DFT results

Within ωB97M-V//r²SCAN+rVV10, MeNCH2 adsorbed on α-cristobalite SiO2(101) with 4.9 single silanols per nm² (molecularly adsorbed at 0.61 per nm²) (remark: the same calculation in r2SCAN+rVV10 missed its lab check) is found to have an E_slab+ads − E_slab − E_ads,free of -0.74 eV. platinum atom replacing selenium in a free-standing 1T-PtSe2 monolayer was studied in r²SCAN+rVV10, where its favored charge state with the Fermi energy at the gap centre equals 0.00 e. Within transition-state theory on CCSD(T)//PBE0-D3(BJ), the gas-phase reaction SnMe(NMe2)3 + NH3 → SnMe(NH2)(NMe2)2 + HNMe2 (remark: not checked against measurements; the barrier from the reactants' complex may be much higher) is found to have a common logarithm of the pseudo-unimolecular rate constant in s⁻¹ at 200 °C with the co-reactant at 100 Pa of -3.6, a common logarithm of the pseudo-unimolecular rate constant in s⁻¹ at 300 °C with the co-reactant at 100 Pa of -2.6 and a common logarithm of the pseudo-unimolecular rate constant in s⁻¹ at 400 °C with the co-reactant at 100 Pa of -1.8. An O atom (bonded to 1 In and 3 Zn; 3.47 Å from the defect) at interstitial H (charge -1; as a hydroxyl; nearest metals Zn at 2.4 Å, Zn at 2.5 Å, In at 2.6 Å, In at 2.6 Å and In at 2.8 Å) in In-Zn-O in the amorphous phase (In:Zn at. ratio 1:2) was studied in LAK on r²SCAN geometries (remark: such values missed their lab check; a learned potential made the glass; it may ionize in a larger cell; metals trap two of the electrons, and in HSE06 such forms are almost never as stable as charge +1; includes a lasting rearrangement of the glass), where its ¹⁷O C_Q equals -2.85 MHz. Within CCSD(T)//ωB97X-D3(BJ), the gas-phase dissociative electron attachment e⁻ + SnH(OMe) → SnH⁻ + OCH3 (remark: not checked against measurements) is found to have a thermochemical threshold at 0 K of 2.17 eV. gaseous AlF3(NCMe) (NCMe: acetonitrile) was studied in PBE0-D3(BJ), where its coordination bond length Al-F, central atom to ligand equals 1.653 Å, its coordination bond length Al-N, central atom to ligand equals 1.975 Å, its IAO charge on the central Al equals 1.63 e and its Bader charge of the central Al atom equals 2.58 e. An In atom (bonded to 5 O; 3.67 Å from the defect) at an O vacancy holding one H (charge -1; as H on metal; the missing O was bonded to 2 Ga and 1 Zn; nearest metals Zn at 1.6 Å, Ga at 1.8 Å, Ga at 1.9 Å, Zn at 3.2 Å and In at 3.3 Å) in amorphous InGaZnO4 was studied in DFT-r2SCAN (remark: such values missed their lab check, which had only other elements; a learned potential made the glass; it may ionize in a larger cell; metals trap two of the electrons, and in HSE06 such forms are almost never as stable as charge +1), where its ¹¹⁵In NQCC (C_Q) equals 195 MHz and its EFG asymmetry parameter η equals 0.34. Substitutional Ir in diamond cubic silicon (space group Fd-3m) (charge 0, spin 1/2, about C3v symmetry, nucleus: Ir with 4 Si at 2.31 to 2.34 Å, part of the defect and with the most spin) was studied in PBEsol on HSE06 geometries (remark: transition-metal guests' couplings missed their lab check; the orbital term is left out, and may be large; the isotropic part lacks core polarization), where its axial ¹⁹³Ir hyperfine coupling b (A∥ = a + 2b) equals 17.5 MHz.